- amorphous In-Ga-Zn oxide (In:Ga:Zn = 5:1:6), O atom (bonded to 2 In and 1 Zn; 2.87 Å from the defect) at an O vacancy holding one H (charge +1; as H on metal; the missing O was bonded to 2 In and 1 Ga; nearest metals Ga at 1.8 Å, In at 2.5 Å, In at 2.5 Å, Zn at 3.2 Å and In at 3.6 Å): r²SCAN (remark: not checked against measurements; a learned potential made the glass; without the cell's charged background, about 0.2 eV higher per unit of positive charge; with the core hole its sign may differ) initial-state O 1s core-level binding energy shift relative to the O average in the defect-free film 0.02 eV, initial-state chemical shift of the O 1s XPS binding energy from the same atom's defect-free value 0.23 eV
- amorphous oxide of In and Ga in the atomic ratio 2:1, O atom (bonded to 1 In and 2 Ga; 2.89 Å from the defect) at an O vacancy holding two H (charge 0; as two H on metals; the missing O was bonded to 1 In and 2 Ga; nearest metals Ga at 1.9 Å, Ga at 2.0 Å, In at 2.5 Å, In at 3.1 Å and In at 3.3 Å): r²SCAN (remark: not checked against measurements; a learned potential made the glass; with the core hole its sign may differ) initial-state O 1s core-level binding energy shift relative to the O average in the defect-free film -0.21 eV, initial-state chemical shift of the O 1s XPS binding energy from the same atom's defect-free value 0.13 eV
- amorphous In-Ga-Zn-O (In:Ga:Zn = 3:1:1), O atom (bonded to 2 In, 1 Ga and 1 Zn; 2.74 Å from the defect) at an O vacancy holding two H (charge 0; as two H on metals; the missing O was bonded to 3 In and 1 Zn; nearest metals In at 2.1 Å, In at 2.1 Å, Zn at 2.3 Å, In at 2.5 Å and Zn at 2.9 Å): r²SCAN (remark: not checked against measurements; a learned potential made the glass; with the core hole its sign may differ) initial-state O 1s core-level binding energy shift relative to the O average in the defect-free film 0.12 eV, initial-state chemical shift of the O 1s XPS binding energy from the same atom's defect-free value -0.10 eV
- amorphous In-Ga-Zn-O (In:Ga:Zn = 2:3:1), O atom (bonded to 2 In and 2 Ga; to 1 In and 2 Ga without the defect; 2.42 Å from the defect) at an O vacancy with one H 5.5 Å away (charge +1; as H on metal; the missing O was bonded to 1 In and 2 Ga; the metals nearest to the vacant site are Ga at 1.8 Å, Ga at 2.1 Å, In at 2.3 Å, Ga at 2.8 Å and Ga at 3.3 Å): r²SCAN (remark: not checked against measurements; a learned potential made the glass; without the cell's charged background, about 0.2 eV higher per unit of positive charge; with the core hole its sign may differ) initial-state O 1s core-level binding energy shift relative to the O average in the defect-free film 0.12 eV, initial-state chemical shift of the O 1s XPS binding energy from the same atom's defect-free value -0.16 eV